DFT results

Task: estimate the hybrid DFT (HSE06) result for Ba3 O5 Sn1 in I4/mcm.
Answer: net magnetization 0.0 μB/atom

Task: estimate the r2SCAN+rVV10 result for the (0001) surface of TlNdTe2 in R-3m (remark: may be polar).
Answer: surface energy per unit area 0.7 J/m2

Task: estimate the r2SCAN+rVV10 result for a Ca1 Cu1(101) slab in Pnma.
Answer: surface energy per unit area 0.8 J/m2

Q: What does r2SCAN+rVV10 give for Cs1 Sb1 in P212121?
A: The mass density is 4.57 g cm⁻³, the E_hull (compound itself excluded from the hull) is -36 meV/atom and the energy of cohesion is 2.41 eV per atom.
In experiments on Cs1 Sb1 (P212121), the density is 4.58 g/cm³ (X-ray).

Task: estimate the DFT (r2SCAN) result for B2 Co1 Fe2 in Cmmm.
Answer: modulus of rigidity 146 GPa and Young modulus 352 GPa

Q: What does DD-RSH-CAM give for Cd2 Hg1 S1 Se2 in Cmc21?
A: The computed fundamental gap at the DD-RSH-CAM level is 1.59 eV.

Q: What does DFT (r2SCAN) give for an Al1 Mn2 Si1(112) slab in I4/mmm (remark: on (112), C next to Mn, H to Al and Mn)?
A: The CH4 dissociated-state energy with the fragments next to each other (r2SCAN meta-GGA) is 0.57 eV.

Task: estimate the DFT (r2SCAN) result for the (001) surface of MgCrO4 in C2/m (no spin).
Answer: surface energy per unit area 0.5 J/m2

Q: What does DFT (r2SCAN) give for Bi2 O10 Se3 in C2/c?
A: The incompressibility is 35 GPa.

Q: What does optB86b-vdW give for Ca2CdP2 in Cmc21?
A: The net magnetization is 0.0 μB/atom.

Q: What does hybrid DFT (HSE06) give for AgP2 in P21/c?
A: The computed electronic band gap is 1.2 eV.

Task: estimate the r2SCAN+U result for a neutral O vacancy in ZnNiO2 in R-3m (O-rich).
Answer: defect formation energy 4.8 eV